At the r²SCAN level, platinum on the gallium site in monoclinic InGaZnO₄ (indium gallium zinc oxide) in P2/m, #10 (cation-ordered structure, total magnetic moment 1 μB for q = +2 and 0 μB for q = +1) (remark: one charge would lose its carrier to a band; such barriers missed their lab check, and real ones can be far lower) shows a classical capture barrier from the configuration-coordinate curves (electron capture at charge +2) of 0.40 eV and a classical capture barrier from the configuration-coordinate curves (hole capture at charge +1) of 0.28 eV.
At the r2SCAN+rVV10 level, an F atom (bonded to Si of the surface; F-surface Si 1.58 Å) of reacted NF3 (split into FNO (with O from the slab, with no bond to the surface) and 2 × F (on Si)) on dried amorphous SiO2, with strained, exposed Si and 1.4 free OH per nm² (coverage 0.69 per nm²) (remark: one small patch, and a learned potential made the glass; the surface is metastable, as it has a lower form; other products may be lower) shows a height above the adsorbate-free surface's top heavy atom of -1.2 Å.
At the HSE06 on r2SCAN geometries level, an O vacancy (charge +1; the missing O was bonded to 1 In and 2 Ga; nearest metals Ga at 1.7 Å, In at 1.9 Å, Ga at 2.3 Å, In at 2.7 Å and Ga at 3.5 Å) in amorphous oxide of In and Ga in the atomic ratio 1:2 (remark: not checked against measurements; a learned potential made the glass; this form is never the stable one in HSE06) shows a standard deviation of the whole ESR pattern from In, Ga and H hyperfine splittings of 141.0 mT, a standard deviation of the whole ESR pattern from In, Ga and H hyperfine splittings (without the nucleus that adds most) of 89.5 mT and a participation ratio of the spin (as a share of a cell of about 180 atoms) of 0.034.
According to rev-vdW-DF2, the reaction CHCHCCHCHC* → CCHCHCCHC* + H* on Co(0001) has a C-H distance in the transition state (breaking bond) of 1.68 Å, a magnitude of the transition state's imaginary frequency (rigid slab) of 738 cm-1, a net Bader charge on the adsorbate in the transition state of -1.40 e and a zero-point correction to the forward barrier of -0.12 eV.
At the ωB97M-V/SMD//B3LYP-D4 level, the aqueous reaction Si(NH2)(NHSiH3)3 + H2SO4 → NH3 + Si(NHSiH3)3(OS(O)2(OH)) (undissociated molecules at 1 mol/L in pure water, no explicit solvent) (remark: checked against only a few measurements) shows a Gibbs energy of reaction at 25 °C of -76.6 kJ/mol and an electronic energy of reaction of -91.1 kJ/mol.
According to PBE0-D3(BJ)//ωB97X-D3(BJ), gas-phase AsOF₃ fragmenting into AsF₃ and atomic oxygen (remark: not checked against measurements) has a bond dissociation energy at 0 K of 2.67 eV.
At the RPBE//r2SCAN+rVV10 level, the reaction H2O(g) → OH* + H* (dissociative adsorption) at two neighbouring atoms of a step's edge (bare Si and bare Si) on Si(001)-(2×1):H surface with SB steps of the nonrebonded type, bare only at the reaction site (4.73 nm² surface cell) (remark: r2SCAN+rVV10 missed its lab check on barriers; a lower path may exist; a spin crossing wasn't calculated) shows an activation barrier (from the adsorbed state) of 0.09 eV, a transition-state energy (relative to the separated reactants) of -0.38 eV and a reverse barrier of 2.01 eV.
According to HSE06 ΔSCF, an O atom (bonded to 3 Si at 1.77 to 1.81 Å; 4.0 Å from the defect's centre; 4.0 Å into the amorphous SiO2 from the interface) at an O vacancy (charge +2; 3.5 Å into the amorphous SiO2 from the interface) in a stack of monoclinic HfO2(001) on amorphous SiO2 (remark: atoms' shifts narrowly missed their lab check; one small model of the interface; includes a wider rearrangement of the stack; atoms move off their sites; not converged with the cell's size) has a core-level O 1s binding-energy shift (relative to the same atom without the defect) of 2.48 eV.
At the LC-ωPBE-D3(BJ)/SMD//B3LYP-D4 level, Si-Si scission by HF(aq) (Si model cluster: SiH₂(OH)-SiH₂OH) (with 3 extra explicit water molecules and 1 M etchant, via an associative route) (remark: this method missed its lab check) shows a Gibbs energy barrier at 25 °C (largest rise from the reactants or any minimum reached first) of 86.2 kJ/mol and a log10 of the Eyring rate per bond in s⁻¹ (25 °C, 1 mol/L of etchant) of -2.3.
At the HISS level, interstitial hydrogen near the interface between amorphous HfO₂ and the underlying amorphous In₃GaZn₂O₈ (3.0 Å into the amorphous In3GaZn2O8 from interface 1, bonded to 1 O at charge +1, bonded to 2 O at charge -1, Fermi level at the VBM of amorphous In3GaZn2O8, against H2 molecules) (remark: one site in one model; probably a metastable form; not checked against measurements) shows a formation energy (charge 0) of 2.39 eV.
According to transition-state theory on r2SCAN+rVV10, the reaction [C5H4N]* + Ru(tmm)(CO)3 → [C5H4N]Ru(tmm)(CO)2* + CO (Ru(tmm)(CO)3 = tricarbonyl(trimethylenemethane)ruthenium) at a full inhibitor layer of pyridine (bound by pyridine → C5H4N* + ½ H2; 4.7 per nm²) on clean (111) surface of copper (10 Pa gas pressure, 1.48 nm² cell) (remark: not checked against measurements; from a constrained structure, not a true saddle; the final products' energy is unknown; with estimated vibrations) has a log10 of the net rate per site in s⁻¹, ignoring competing reactions (150 °C) of -36.8, a log10 of the net rate per site in s⁻¹, ignoring competing reactions (250 °C) of -29.9 and a log10 of the net rate per site in s⁻¹, ignoring competing reactions (350 °C) of -25.2.
According to PBE0-D3(BJ)//ωB97X-D3(BJ), the gas-phase dissociation Nb(NtBu)Br2 → NbBr2 + NtBu (remark: not checked against measurements) has a bond dissociation energy at 0 K of 5.25 eV.
According to PBEsol ΔSCF on r2SCAN+rVV10 geometries, a C atom (in C5H13O2Si; bonded to 3 H and O; one of 2 alike) of the adsorbed product of the step O-H* + Si(nPr)(OMe)3 → O-Si(nPr)(OMe)2* + MeOH on surface-hydroxylated m-HfO₂(-111) (2.3 OH_t and 2.3 OH_br per nm²) (areal coverage of 0.76 per square nanometer) (remark: not checked against measurements; the product may have lower forms) has a core-level C 1s binding-energy shift (relative to C bonded to 3 H and O in gaseous Si(nPr)(OMe)3) of -1.04 eV.
At the r2SCAN+rVV10 + SOC level, Mn-doped 2H-WS₂ monolayer (free-standing) with Mn replacing W and a neighbouring adsorbed H atom (remark: such values missed their lab check) shows a transition level above valence band (+1/0) of 0.20 eV, a transition level below conduction band (+1/0) of 1.51 eV, a transition level relative to the vacuum level (+1/0) of -5.52 eV, a transition level above valence band (0/-1) of 1.22 eV, a transition level below conduction band (0/-1) of 0.50 eV and a transition level relative to the vacuum level (0/-1) of -4.51 eV.
According to scalar-relativistic Hartree-Fock, a single gas-phase pair of neutral H and O atoms (lowest electronic state found, relative to the separated-atom limit) (remark: not checked against measurements) has an interaction energy (0.05 Å apart) of 1739.9 eV, an interaction energy (0.07 Å apart) of 1127.7 eV, an interaction energy (0.1 Å apart) of 692.6 eV, an interaction energy (0.125 Å apart) of 500.8 eV, an interaction energy (0.15 Å apart) of 378.1 eV and an interaction energy (0.2 Å apart) of 231.5 eV.
At the TASK level, Si₃N₄ deposited on Si(001) (interface index 1) (remark: one small model of the interface; the same calculation in HSE06 missed its lab check) shows a valence band offset (VBM of Si less that of amorphous Si3N4) of 1.40 eV and a conduction band offset (CBM of amorphous Si3N4 less that of Si) of 2.11 eV.
At the r²SCAN level, an O atom (neighbours Ga at 1.83 Å (which has 3 O), Ga at 1.91 Å (5 O), Ga at 1.93 Å (5 O); 2.63 Å from the defect) at an O vacancy (charge +1; the missing O was bonded to 4 Ga; nearest metals Ga at 1.9 Å, Ga at 2.2 Å, Ga at 2.3 Å, Ga at 2.4 Å and Ga at 3.5 Å) in amorphous In-Ga oxide (In:Ga = 1:5) (remark: not checked against measurements; a learned potential made the glass; it may ionize in a larger cell; this form is never the stable one in HSE06) shows an isotropic ¹⁷O hyperfine coupling of -76.0 MHz, a principal ¹⁷O hyperfine value (smallest in size) of -67.0 MHz, a principal ¹⁷O hyperfine value (middle in size) of -67.0 MHz and a principal ¹⁷O hyperfine value (largest in size) of -95.0 MHz.
At the r2SCAN ΔSCF level, interstitial oxygen adjacent to germanium on the gallium site in beta-Ga₂O₃ in C2/m, #12 (charge +1, on the Ga site with 6 O at 1.94 to 2.08 Å and the O site with 3 Ga at 1.84 to 1.94 Å, atom: O with 1 O at 1.43 Å and 1 Ge at 1.85 Å, part of the defect) (remark: such values missed their lab check) shows a core-level O 1s binding-energy shift (relative to the mean over O's sites in the perfect crystal) of 1.96 eV, an initial-state part of the O 1s shift (relative to the mean over O's sites in the perfect crystal) of 1.81 eV and a final-state (screening) part of the O 1s shift (relative to the mean over O's sites in the perfect crystal) of 0.15 eV.
At the HSE06 on r2SCAN geometries level, a Zn atom (bonded to 4 O; 3.86 Å from the defect) at an O vacancy (charge +2; the missing O was bonded to 4 Zn; nearest metals Zn at 2.2 Å, Zn at 2.3 Å, Zn at 2.5 Å, Zn at 2.6 Å and Zn at 2.7 Å) in amorphous In-Ga-Zn-O (In:Ga:Zn = 1:3:6) (remark: such values missed their lab check; a learned potential made the glass) shows a quadrupole coupling C_Q of ⁶⁷Zn of 26.7 MHz.
At the ωB97X-D3(BJ) level, the reactant complex of the gas-phase reaction HfCl4 + Si(OOH)(OSiH3)3 → Hf(OOSi(OSiH3)3)Cl3 + HCl (singlet; second reactant: a molecular model of a hydroperoxide; surface modeled: silica) shows a H-Cl distance (bond that the reaction forms) of 2.20 Å and a H-Cl Mayer bond order (bond that the reaction forms) of 0.10.
According to RPBE//rev-vdW-DF2, the surface reaction BH₂N(C(CH₃)(NCH₃))(CH₃)(ads) → Me-amd(ads) + BH₂(ads) on Rh(111) (Me-amd: N,N'-dimethylacetamidinate) (remark: not checked against measurements) has a reaction energy (each species adsorbed separately) of 0.22 eV.
At the harmonic transition-state theory on optB88-vdW//rev-vdW-DF2 level, CCHCHCC(ads) → CHCC(ads) + CHC(ads) on Mo(110) (remark: the same calculation in rev-vdW-DF2 missed its lab check on barriers) shows a log10 of the forward rate constant in s⁻¹ (200 °C) of 1.7, a log10 of the forward rate constant in s⁻¹ (300 °C) of 3.7, a log10 of the forward rate constant in s⁻¹ (400 °C) of 5.1 and a log10 of the backward rate constant in s⁻¹ (300 °C, per site at unit coverages) of 0.8.
At the r2SCAN+rVV10 level, the reaction [C4H9O3P]H* + Ru(EtCp)2 → [C4H9O3P]Ru(EtCp)* + EtCpH (Ru(EtCp)2 = bis(ethylcyclopentadienyl)ruthenium) at a full inhibitor layer of butylphosphonic acid (bound by BuPO3H2 + OH* → PC4H10O3* + H2O; 5.4 per nm²) on a-Al₂O₃ with an OH site density of 7.2 sites/nm² (1.11 nm² supercell) (remark: an unconfirmed saddle; one patch of a glass that a learned potential made; the reference layer relaxed to a lower form; the slab has a lower form) shows a reacting H-C distance at the transition state of 1.38 Å, a reacting Ru-O distance at the transition state of 2.31 Å, a reacting O-H distance at the transition state of 1.25 Å, a reacting Ru-C distance at the transition state (shortest of 5) of 2.24 Å and a reacting Ru-C distance at the transition state (longest of 5) of 3.12 Å.
According to ωB97M-V//ωB97X-D3(BJ), the gas-phase dissociation YH2⁺ → YH⁺ + H (remark: not checked against measurements) has a dissociation energy at 0 K of 2.78 eV.
At the LAK on r2SCAN geometries level, a Zn atom (bonded to 4 O; 3.48 Å from the defect) at interstitial H (charge -1; as H on metal; nearest metals In at 1.8 Å, Ga at 1.9 Å, Zn at 3.3 Å, In at 3.4 Å and In at 3.4 Å) in amorphous In-Ga-Zn-O (In:Ga:Zn = 2:2:1) (remark: such values missed their lab check; a learned potential made the glass; usually not the lowest form at this charge; includes a lasting rearrangement of the glass) shows a quadrupole coupling C_Q of ⁶⁷Zn of 12.0 MHz.
According to DD-PBE0 on HSE06 geometries, Cu on In's site in bixbyite In2O3 in Ia-3 (charge -1, spin 1/2, on the In site with 6 O at a mean 2.19 Å, about C2 symmetry, nucleus: Cu with 4 O at 1.99 to 2.17 Å, part of the defect and with the most spin) (remark: not checked against measurements) has a quadrupole coupling eQVzz/h of ⁶³Cu of 110 MHz.
At the rev-vdW-DF2 level, an ordered monolayer of the phosphonic acid C11H25O4P (R-PO(OH)2 → RPO3H* + ½ H2, R = 11-hydroxyundecyl) on bare W(110) (3.54 molecules per nm², 1 per cell) (remark: this kind of calculation missed its lab check; such tilts were far too large) shows a tilt of the tails from the surface normal of 51 degrees.
According to TASK on r2SCAN+rVV10 geometries, hexagonal MoS₂ (2H, P63/mmc) with 12.5% Re occupancy of the Mo site (2.3×10²¹ Re atoms/cm³) (bulk layered material, ordered neutral dopants, lattice constants fixed at pristine r2SCAN+rVV10 values, SOC neglected) (remark: not checked against measurements) has a mean energy of the Re d level in the conduction band (above the valence band edge) of 1.35 eV, a bottom of the Re d level in the conduction band (above the valence band edge) of 0.830 eV, a top of the Re d level in the conduction band (above the valence band edge) of 1.50 eV, a filling of the Re d level in the conduction band of 23 % and a share on Re of the Re d level in the conduction band of 34 %.
According to PBEsol + a Boltzmann size-effect model, Au3Cd in Pm-3m (averaged over orientations, single crystal with fully diffuse surfaces) (remark: not checked against measurements; its bulk resistivity comes from a calculation that missed its lab check) has a thin-film resistivity at 295 K (5 nm thick) of 13.7 μΩ cm, a thin-film resistivity at 295 K (10 nm thick) of 9.85 μΩ cm, a thin-film resistivity at 295 K (20 nm thick) of 7.73 μΩ cm and a thin-film resistivity at 295 K (50 nm thick) of 6.42 μΩ cm.
According to PBEsol, nickel in an interstitial position in InP (indium phosphide) (neutral charge state) has a distance from Ni to P (the 3 nearest P) of 2.33 Å, a stretching force constant between Ni and P (the 3 nearest P) of 1.9 eV/Å², a distance from Ni to In (the 3 nearest In) of 2.66 Å and a stretching force constant between Ni and In (the 3 nearest In) of 2.2 eV/Å².
According to r2SCAN-D4//ωB97X-D3(BJ), the gas-phase dissociation AlCl2(OiPr) → AlCl2 + OiPr (remark: not checked against measurements) has a bond dissociation energy at 0 K of 4.62 eV.
According to r2SCAN+rVV10, the band of the bend of AsH bonded to three Al (the lower in wavenumber of 2 such; one mode per cell) at the reacting site after the step AsH2C(CH3)3(g) → AsHC(CH3)3* + H* (at two bonded surface atoms (bare Al and bare As)) on clean AlAs(110) (cell area 1.4 nm²) (remark: the product may have lower forms) has a share of the named motion in the band of 79 %.